r²SCAN+U run on Ru2NiSrO8 (space group C2/m) finished: single-crystal elastic constant C46 = -8.1 GPa
r²SCAN run on BaSnN2 (space group I-42d) finished: single-crystal elastic constant C11 = 196 GPa, single-crystal elastic constant C12 = 64.0 GPa, single-crystal elastic constant C13 = 67.6 GPa, single-crystal elastic constant C33 = 82.2 GPa, single-crystal elastic constant C44 = 45.2 GPa, single-crystal elastic constant C66 = 16.5 GPa
r²SCAN run on monoclinic silver(II) oxide finished: single-crystal elastic constant C46 = -7.0 GPa
r²SCAN+rVV10 run on C12H10O2PbS2 (space group P21/c) finished: single-crystal elastic constant C46 = 0.0 GPa